Calculations on Ag2HgSiSSe3 (Cm) with DD-RSH-CAM yield a calculated band gap of 1.22 eV.

Calculations on Ag2HgBr2I2 (P1) (under biaxial strain of -0.75% in the (010) plane) with r2SCAN yield a calculated band gap of 1.57 eV.

Calculations on Ca2Al2Se5 (P-3m1) with PBEsol+D3(BJ) yield a calculated band gap of 0.85 eV.

With GW (G0W0@HSE06), we obtain for CsZn2BO3Cl2 (R32) a calculated band gap of 6.88 eV.

Calculations on thortveitite-type Sc2Ge2O7 (C2/m) (-3% biaxial strain in the (100) plane) with PBEsol yield a calculated band gap of 4.39 eV.

Calculations on MgZn3Si2O8 (Cm) with HSE06 yield a calculated band gap of 4.57 eV.

With revM06, we obtain for CaHN (Pnma) (on the lattice of SrHN) a calculated band gap of 4.59 eV.

With M11, we obtain for Ag4S3O3 (P1) (at p = 2.5 GPa) (remark: doubtful) a calculated band gap of 4.96 eV.